Crystal, Symmetry, Theory, Calculated E_gap [eV]
SnAlCuGeAs₄, "I4̄, no. 82", r2SCAN, 0.16